Simulation summary

According to r²SCAN, the P 2p XPS peak of LaMn2GeP (space group I4mm) (reference: CoP, in space group 62) has a binding energy from the Fermi level of 128.57 eV, a binding energy shift of -0.93 eV, an initial state part of the shift of -0.99 eV and a screening part of the shift of 0.07 eV. According to HSE06 + spin-orbit coupling, hole carriers in Cs4Sb2O5 (space group Cm) has a Seebeck coefficient at 900 K (doping 1e+18 per cm³) of 742 μV/K, a Seebeck coefficient at 900 K (doping 1e+19 per cm³) of 544 μV/K, a Seebeck coefficient at 900 K (doping 1e+20 per cm³) of 345 μV/K and a Seebeck coefficient at 900 K (doping 1e+21 per cm³) of 142 μV/K.